Simulation summary

With r²SCAN, we obtain for La3CBi [No. 62] (face: (0 1 1)) a mean surface energy of the equilibrium shape of 0.72 J/m², a share of the equilibrium shape on its main form of face of 23 %, a flatness of the equilibrium shape of 1.06, an elongation of the equilibrium shape of 1.03, a sphericity of the equilibrium shape of 0.96 and a formation energy of a 5 nm particle of -0.500 eV per atom. With r²SCAN, we obtain for the lutetium mercury oxide Lu2HgO4 [No. 12] an energy of formation of -2.85 eV per atom. Calculations on interstitial H in Lu15In4ZrN20 [R3m] with r²SCAN yield a binding energy of one added H atom of -0.92 eV. With r2SCAN+rVV10, we obtain for GaSn3 [I-42d] a density of 6.94 g/cm³, a cohesive energy of 3.20 eV/atom and a states at Fermi level of 0.452 per eV per atom.